Calculated properties

- rock-salt LaS (Fm-3m): PBEsol electron-phonon coupling parameter 0.345, electron mean free path λ (300 K) 8.119 nm
- lithium (Im-3m), at 0.5 GPa: PBEsol electron-phonon coupling parameter 0.488, electron mean free path λ (300 K) 11.30 nm [experimental value: Li (phase not stated) at ambient pressure: electron–phonon coupling constant = 0.4 (recommended thermodynamic lambda)]
- B2 YZn (Pm-3m): PBEsol (remark: doubtful) electron-phonon coupling parameter 0.780
- ZrOs (Pm-3m): r2SCAN electron-phonon coupling parameter 0.112, electron mean free path λ (300 K) 57.30 nm